Computed values

r2SCAN+rVV10 predicts that yttrium-substituted rock-salt MgO with 2 Mg vacancies, 4 Y for Mg per 16 formula units (most stable arrangement identified, C2 cell fully relaxed at 0 GPa) (remark: not checked against measurements) has an average bond length at the Y sites of 2.240 angstrom, a smallest nearest-neighbor distance around Y of 2.124 angstrom, an Y effective coordination number of 5.6, a max. Y displacement from ideal site of 0.32 angstrom, an average bond length at the Mg sites of 2.117 angstrom and a smallest nearest-neighbor distance around Mg of 1.984 angstrom.